With PBE0@PBE, we obtain for a freestanding sheet of ordered In0.5Ga0.5S0.5Se0.5 (remark: doubtful) a conduction band minimum below the vacuum level of 3.38 eV. With PBE+D3(BJ), we obtain for a freestanding sheet of W2MoS6 [Cm] (number of layers: 2) (remark: doubtful) a conduction band minimum below the vacuum level of 3.93 eV. Calculations on the (11-20) surface plane of TiSiC2 [P6_3mc] (t_film = 8.0 Å) with PBEsol yield a conduction band minimum below the vacuum level of 3.51 eV. With PBE, we obtain for the (010) surface plane of silicon dioxide (SiO2) [Cc] (t_film = 8.8 Å) a conduction band minimum below the vacuum level of 4.99 eV. Experimentally, SiO2 (phase not stated) has an electron affinity of 0.9 eV. Calculations on the (11-20) surface of wurtzite BP [P63mc] (14.4 Å film) with HSE06@PBE yield a conduction band minimum below the vacuum level of 4.06 eV. Calculations on the (11-20) surface plane of Sn2CGe [P3m1] (t_film = 7.9 Å) with PBE yield a conduction band minimum below the vacuum level of 4.09 eV. With PBEsol, we obtain for a sheet of Al4PN3 a conduction band minimum below the vacuum level of 3.32 eV. Calculations on the (11-20) surface plane of ordered Si0.5Ge0.25Sn0.25 [P3m1] (slab thickness 8.1 Å, H-passivated) with LDA yield a conduction band minimum below the vacuum level of 3.52 eV.